First-principles data

compound	case	theory	remark	defect transition level (+2/+1) above EV of In0.5Ga0.5As [eV]
Ga dangling bond (backed by three As) with Si in place of the Ga near the interface of Al2O3 on In0.5Ga0.5As(110)	interface 1 (upper (110) face of In0.5Ga0.5As under Al2O3), 1.1 Å into In0.5Ga0.5As	DFT-HSE06	one site in one model; one charge is only metastable; this method missed its lab check	-0.01